{"formula": "gas-phase oxidative addition of CH3CH2I to Ir(Me-amd)(CO), giving Ir(Me-amd)(C2H5)I(CO)", "case": "Me-amd: N,N'-dimethylacetamidinate", "xc": "ωB97X-D3(BJ)", "Hirshfeld charge of the iridium atom in the product [e]": 0.24}
{"formula": "the gas-phase oxidative addition Ir(hfac)(CO) + CH3OH → IrH(CH3O)(hfac)(CO)", "case": "hfac: hexafluoroacetylacetonate", "xc": "ωB97X-D3(BJ)", "Hirshfeld charge of the iridium atom in the product [e]": 0.32}